VRbBr₃ (P6₃/mmc, No. 194) | PBEsol+DMFT | largest lasting moment of a d shell in the paramagnet 2.966 μB | largest instantaneous moment of a d shell 3.051 μB
MnSe (I4̄m2, No. 119) | PBEsol+DMFT | largest lasting moment of a d shell in the paramagnet 4.796 μB | largest instantaneous moment of a d shell 4.817 μB
VAlO₄ (Cmcm, No. 63) | PBEsol+DMFT | largest lasting moment of a d shell in the paramagnet 0.000 μB | largest instantaneous moment of a d shell 1.475 μB
Y8FeSb3Se4 (R-3m) | PBEsol+DMFT | largest lasting moment of a d shell in the paramagnet 0.417 μB | largest instantaneous moment of a d shell 1.782 μB | mass enhancement of the quasiparticles 1.085
La2Co3PtAs4 (P-4m2), neutral La-on-Co antisite (4-fold site), 30-atom cell | PBEsol+DMFT | largest lasting moment of a d shell in the paramagnet 0.671 μB | largest instantaneous moment of a d shell 1.501 μB
InS (Pnnm, No. 58), Fe-for-S substitution, 1 of 16 replaced | PBEsol+DMFT | largest lasting moment of a d shell in the paramagnet 2.781 μB | largest instantaneous moment of a d shell 2.920 μB
BiCuCaBaO₅ (P4mm, No. 99), neutral Ca antisite on the Ba site, 36-site supercell | PBEsol+DMFT (remark: doubtful: the cells may be in different spin or electronic states, so their differences needn't come from the stated change) | largest lasting moment of a d shell in the paramagnet 0.037 μB | largest instantaneous moment of a d shell 0.463 μB
K₂H₂FeOF₅ (C2/c, No. 15) | PBEsol+DMFT | largest lasting moment of a d shell in the paramagnet 4.794 μB | largest instantaneous moment of a d shell 4.813 μB
CoFeMn₂ (I4/mmm, No. 139) | PBEsol+DMFT | largest lasting moment of a d shell in the paramagnet 0.831 μB | largest instantaneous moment of a d shell 2.204 μB | mass enhancement of the quasiparticles 1.929
Ru2Co3 (C2/m), (100) surface, 3.6 Å film | PBEsol+DMFT | largest lasting moment of a d shell in the paramagnet 1.336 μB | largest instantaneous moment of a d shell 1.807 μB | mass enhancement of the quasiparticles 3.071
Fe₂MnSi (Fm3̄m, No. 225) | PBEsol+DMFT | largest lasting moment of a d shell in the paramagnet 2.665 μB | largest instantaneous moment of a d shell 3.010 μB
(110)-oriented Cr₂FeSe₄ surface (C2/m, No. 12), 6.8-Å-thick slab | PBEsol+DMFT | largest lasting moment of a d shell in the paramagnet 3.561 μB | largest instantaneous moment of a d shell 3.768 μB
V₃BaO₈ (P2₁/m, No. 11) | PBEsol+DMFT | largest lasting moment of a d shell in the paramagnet 0.919 μB | largest instantaneous moment of a d shell 1.594 μB
(001)-oriented PtFe₂ surface (I4₁/amd, No. 141), 11.3-Å-thick slab | PBEsol+DMFT | largest lasting moment of a d shell in the paramagnet 2.623 μB | largest instantaneous moment of a d shell 2.836 μB
MnCoCuAl (F-43m) | PBEsol+DMFT | largest lasting moment of a d shell in the paramagnet 3.194 μB | largest instantaneous moment of a d shell 3.414 μB
(100)-oriented CuAsO₄ surface (I4₁md, No. 109), 9.5-Å-thick slab | PBEsol+DMFT | largest lasting moment of a d shell in the paramagnet 0.474 μB | largest instantaneous moment of a d shell 1.040 μB | mass enhancement of the quasiparticles 1.991
Al₅Mn₂V (I4/mmm, No. 139) | PBEsol+DMFT | largest lasting moment of a d shell in the paramagnet 2.120 μB | largest instantaneous moment of a d shell 2.663 μB
Hf6FeTe2 (P31m), P substituting for Te, 1 in 6 | PBEsol+DMFT | largest lasting moment of a d shell in the paramagnet 0.206 μB | largest instantaneous moment of a d shell 1.752 μB
Al₅Ti₂ (I4/mmm, No. 139) | PBEsol+DMFT | largest lasting moment of a d shell in the paramagnet 0.237 μB | largest instantaneous moment of a d shell 1.671 μB
GaCoRhFe (F4̄3m, No. 216) | PBEsol+DMFT | largest lasting moment of a d shell in the paramagnet 2.783 μB | largest instantaneous moment of a d shell 2.946 μB
α-MoB2 (P6/mmm) | PBEsol+DMFT | largest lasting moment of a d shell in the paramagnet 0.143 μB | largest instantaneous moment of a d shell 1.744 μB
Cu₂Ni₅Co₃ (P3m1, No. 156), Al-for-Ni substitution (site 5 of 5), 20% Al substitution | PBEsol+DMFT | largest lasting moment of a d shell in the paramagnet 1.124 μB | largest instantaneous moment of a d shell 1.724 μB
Ba2CuZnO4 (P4/mmm) | PBEsol+DMFT | largest lasting moment of a d shell in the paramagnet 0.466 μB | largest instantaneous moment of a d shell 0.855 μB
RbMgRhCl6 (P312), (11-20) surface, 9.4 Å film | PBEsol+DMFT | largest lasting moment of a d shell in the paramagnet 0.039 μB | largest instantaneous moment of a d shell 1.088 μB
Ni₇Pd₅ (C2/m, No. 12) | PBEsol+DMFT | largest lasting moment of a d shell in the paramagnet 0.636 μB | largest instantaneous moment of a d shell 1.054 μB | mass enhancement of the quasiparticles 2.983
Ni₃CuBa₂P₈ (P4̄m2, No. 115) | PBEsol+DMFT | largest lasting moment of a d shell in the paramagnet 0.053 μB | largest instantaneous moment of a d shell 0.978 μB | mass enhancement of the quasiparticles 1.132
ScTiCu4In2 (P4/mmm) | PBEsol+DMFT | largest lasting moment of a d shell in the paramagnet 0.652 μB | largest instantaneous moment of a d shell 1.754 μB | mass enhancement of the quasiparticles 1.402
In₂ZnRh₄Fe (P4/mmm, No. 123), Sn-for-In substitution (site 1 of 2), 25% Sn substitution | PBEsol+DMFT | largest lasting moment of a d shell in the paramagnet 3.028 μB | largest instantaneous moment of a d shell 3.141 μB
TiZr₂CN₂ (P3m1, No. 156) | PBEsol+DMFT | largest lasting moment of a d shell in the paramagnet 0.004 μB | largest instantaneous moment of a d shell 1.442 μB
ZnPdLi₂O₄ (P2/m, No. 10) | PBEsol+DMFT | largest lasting moment of a d shell in the paramagnet 0.014 μB | largest instantaneous moment of a d shell 1.098 μB
NiPt₂Co (P4/mmm, No. 123) | PBEsol+DMFT | largest lasting moment of a d shell in the paramagnet 1.362 μB | largest instantaneous moment of a d shell 1.822 μB | mass enhancement of the quasiparticles 2.546
Cu₃CaO₄ (Cmmm, No. 65), S-for-O substitution, 25% S substitution | PBEsol+DMFT | largest lasting moment of a d shell in the paramagnet 0.418 μB | largest instantaneous moment of a d shell 0.860 μB